First-principles data

crystal & symmetry & theory & electronic permittivity by r2SCAN & measured \\
\hline
WO$_3$ & P2$_1$/c & r2SCAN & 5.24 & WO3 (phase not stated): electronic permittivity 5 (298 K, evaporated film) \\
ordered Ge$_{0.75}$Si$_{0.25}$S$_2$ & C2 & r2SCAN & 4.92 & - \\
cubic spinel ZnIn$_2$O$_4$ & - & r2SCAN & 4.22 & - \\
V$_2$Mo$_3$O$_{14}$ & C2 & r2SCAN & 4.38 & - \\
NaC$_5$AsO & R3m & r2SCAN & 4.18 & - \\
CaMgAl$_4$C$_4$ & P$\bar{3}$m1 & r2SCAN & 7.71 & - \\
RbGeH$_3$ & R3m & r2SCAN & 4.10 & - \\
AlRhO$_3$ & P6$_3$/mmc & r2SCAN & 5.81 & - \\